{"formula": "α-quartz silicon(IV) oxide", "case": "Sn–Cu complex (Sn_Si–Cuᵢ), charge 0, spin 1/2, about C1 symmetry, nucleus: O with 2 Si at 1.61 to 1.62 Å, 3.2 Å from the atom with the most spin", "xc": "HSE06", "remark": "this charge is never the stable one", "spin-up minus spin-down p occupation in the atom's PAW sphere [electrons]": 0.015}
{"formula": "hydroxylated (1̄11) face of monoclinic-phase HfO₂ with singly coordinated OH at 2.3 nm⁻² and bridging OH at 2.3 nm⁻²", "case": "band of the bend of OH bonded to Hf (one mode per cell) at the reacting site before the step O-H* + Si(nPr)Cl3 → O-Si(nPr)Cl2* + HCl, 1.3 nm² per periodic cell", "xc": "rev-vdW-DF2", "remark": "not checked against measurements", "out-of-plane IR intensity per cell [km/mol]": 21}
{"formula": "initially clean α-Al₂O₃(11̄02) surface after adsorption of 8.2 HBr molecules per nm²", "case": "1.22 nm² slab cell", "xc": "r2SCAN+rVV10", "remark": "a rebuilt layer, which a real surface needn't reach", "mean QTAIM (Bader) atomic charge of added H bonded to 1 O [e]": 0.62, "mean H-O bond distance for added H coordinated to 1 O [Å]": 0.985}